DFT results

We ran transition-state theory on r2SCAN+rVV10 on the reaction MoCl5 → MoCl4* + Cl* (opening one of the surface's Si-Ge bonds) on Si0.5Ge0.5(100)-(2×1):H (1 H per dimer atom) (1.22 nm² cell, gas at 10 Pa) (remark: this method missed its lab check on sticking probabilities; a higher saddle may lie on the way; its electronic state is in doubt; one random arrangement of the alloy; other bonds change too; with estimated vibrations) and found that its log10 of the prefactor of the reaction from the adsorbed state in s⁻¹ (250 °C) is 12.6 and its log10 of the rate constant of the reaction from the adsorbed state in s⁻¹ (250 °C) is 4.1.
We ran transition-state theory on r2SCAN+rVV10 on the reaction MoO2Cl2 → MoO2Cl* + Cl* on amorphous HfO2 with 6.7 F per nm² (1.19 nm² cell, gas at 10 Pa) (remark: this method missed its lab check on sticking probabilities; includes a rearrangement of the surface; one patch of a glass that a learned potential made; the slab has a lower form; with estimated vibrations) and found that its log10 of the prefactor of the reaction from the adsorbed state in s⁻¹ (250 °C) is 12.9 and its log10 of the rate constant of the reaction from the adsorbed state in s⁻¹ (250 °C) is 0.3.
When the reaction MoCl5 → MoCl4* + Cl* at a full inhibitor layer of (3-aminopropyl)triethoxysilane (bound by APTES → SiC7H18NO2* + C2H5O*; 1.3 per nm²), less one molecule per cell, on W (110), bare (1.48 nm² cell, gas at 10 Pa) is calculated with transition-state theory on r2SCAN+rVV10 (remark: not checked against measurements; with estimated vibrations), the log10 of the prefactor of the reaction from the adsorbed state in s⁻¹ (400 °C) is 13.2 and the log10 of the rate constant of the reaction from the adsorbed state in s⁻¹ (400 °C) is 12.3.
We ran transition-state theory on r2SCAN+rVV10 on the reaction O-H* + SiH2I2 → O-SiHI2* + H2 at a full inhibitor layer of (dimethylamino)trimethylsilane (bound by SiMe3(NMe2) + H* → SiC3H9* + C2H7N; 2.8 per nm²) on amorphous SiO2 surface with an OH density of 4.1 nm⁻² (1.45 nm² cell, gas at 10 Pa) (remark: not checked against measurements; one patch of a glass that a learned potential made; the slab has a lower form; with estimated vibrations) and found that its log10 of the prefactor of the reaction from the adsorbed state in s⁻¹ (400 °C) is 12.0 and its log10 of the rate constant of the reaction from the adsorbed state in s⁻¹ (400 °C) is -3.9.
We ran transition-state theory on r2SCAN+rVV10 on the reaction [C4H9S]* + Ru(tmm)(CO)3 → [C4H9S]Ru(tmm)(CO)2* + CO (Ru(tmm)(CO)3 = tricarbonyl(trimethylenemethane)ruthenium) at a full inhibitor layer of butanethiol (bound by BuSH → C4H9S* + ½ H2; 6.1 per nm²), less one molecule per cell, on Cu (111), bare (1.48 nm² cell, gas at 10 Pa) (remark: not checked against measurements; a higher saddle may lie on the way; from a constrained structure, not a true saddle; with estimated vibrations) and found that its log10 of the prefactor of the reaction from the adsorbed state in s⁻¹ (250 °C) is 12.6, its log10 of the rate constant of the reaction from the adsorbed state in s⁻¹ (250 °C) is -15.1 and its log10 of the reaction probability per collision (250 °C) is -28.3.
We ran transition-state theory on r2SCAN+rVV10 on the reaction RuCp2 → C10H9Ru* + H* (by C-H scission; RuCp2 = bis(cyclopentadienyl)ruthenium) on disordered RuO2 layer on Ru(0001), with 3.8 OH per nm² (a model of ruthenium's native oxide) (1.57 nm² cell, gas at 10 Pa) (remark: this method missed its lab check on sticking probabilities; a higher saddle may lie on the way; a lower path may exist; one patch of a glass that a learned potential made; with estimated vibrations) and found that its log10 of the prefactor of the reaction from the adsorbed state in s⁻¹ (250 °C) is 10.9 and its log10 of the rate constant of the reaction from the adsorbed state in s⁻¹ (250 °C) is -4.1.
We ran transition-state theory on r2SCAN+rVV10 on the reaction [C4H7O2]* + Ru(tmm)(CO)3 → [C4H7O2]Ru(tmm)(CO)2* + CO (Ru(tmm)(CO)3 = tricarbonyl(trimethylenemethane)ruthenium) at a full inhibitor layer of butanoic acid (bound by nPrCOOH → C4H7O2* + ½ H2; 5.6 per nm²), less one molecule per cell, on bare (100) face of TiN (1.78 nm² cell, gas at 10 Pa) (remark: not checked against measurements; from a constrained structure, not a true saddle; its electronic state is in doubt; with estimated vibrations) and found that its log10 of the prefactor of the reaction from the adsorbed state in s⁻¹ (250 °C) is 11.3 and its log10 of the rate constant of the reaction from the adsorbed state in s⁻¹ (250 °C) is -30.9.
When the reaction MeSO3H → CH3O3S* + H* (by C-H scission; MeSO3H = methanesulfonic acid) on Ru (0001), bare (1.01 nm² cell, gas at 10 Pa) is calculated with transition-state theory on r2SCAN+rVV10 (remark: this method missed its lab check on sticking probabilities; a lower, reacted state exists; with estimated vibrations), the log10 of the prefactor of the reaction from the adsorbed state in s⁻¹ (250 °C) is 12.8 and the log10 of the rate constant of the reaction from the adsorbed state in s⁻¹ (250 °C) is 8.2.
When the reaction Ru(tmm)(CO)3 → Ru(tmm)(CO)2* + CO (Ru(tmm)(CO)3 = tricarbonyl(trimethylenemethane)ruthenium) at a full inhibitor layer of 3-hexyne (bound by hexyne + H* → C6H11*; 2.7 per nm²) on model native oxide of Mo: a-MoO3, 4.1 OH nm⁻² (1.46 nm² cell, gas at 10 Pa) is calculated with transition-state theory on r2SCAN+rVV10 (remark: not checked against measurements; an unconfirmed saddle; one patch of a glass that a learned potential made; with estimated vibrations), the log10 of the prefactor of the reaction from the adsorbed state in s⁻¹ (250 °C) is 14.0 and the log10 of the reverse rate constant in s⁻¹ (250 °C) is 9.7.
We ran transition-state theory on r2SCAN+rVV10 on the reaction Hf(NMe2)4 → C8H23HfN4* + H* (by C-H scission, on the surface's metal atoms; Hf(NMe2)4 = tetrakis(dimethylamido)hafnium) at a full inhibitor layer of ethanol (bound by EtOH → C2H5O* + ½ H2; 7.8 per nm²) on distorted cubic TaN(100), bare (1.54 nm² cell, gas at 10 Pa) (remark: not checked against measurements; from a constrained structure, not a true saddle; its electronic state is in doubt; the ideal slab's distortion is peculiar to this cell; with estimated vibrations) and found that its log10 of the prefactor of the reaction from the adsorbed state in s⁻¹ (250 °C) is 6.6 and its log10 of the rate constant of the reaction from the adsorbed state in s⁻¹ (250 °C) is -37.9.
When the reaction N-H* + RuO4 → N-RuO3(OH)* on NH2- and H-passivated Si(100)-(2×1) with one of each on every dimer and the NH2 groups lined up on a single side of the row (1.18 nm² cell, gas at 10 Pa) is calculated with transition-state theory on r2SCAN+rVV10 (remark: this method missed its lab check on sticking probabilities; a lower, reacted state exists; an electron probably moves on adsorption; with estimated vibrations), the log10 of the prefactor of the reaction from the adsorbed state in s⁻¹ (250 °C) is 12.0 and the log10 of the rate constant of the reaction from the adsorbed state in s⁻¹ (250 °C) is 3.0.
We ran transition-state theory on r2SCAN+rVV10 on the reaction MoF6 → MoF5* + F* at a full inhibitor layer of butanethiol (bound by BuSH → C4H9S* + ½ H2; 5.9 per nm²) on Mo (110), bare (1.54 nm² cell, gas at 10 Pa) (remark: not checked against measurements; each molecule is taken to wait as the bound ion; from a constrained structure, not a true saddle; the adsorbed precursor is ionized, so this holds only at about one per cell; the inhibitors move aside, over an unknown barrier; the top may be a constrained point on the way into the layer; with estimated vibrations) and found that its log10 of the prefactor of the reaction from the adsorbed state in s⁻¹ (400 °C) is 12.2 and its log10 of the rate constant of the reaction from the adsorbed state in s⁻¹ (400 °C) is 1.4.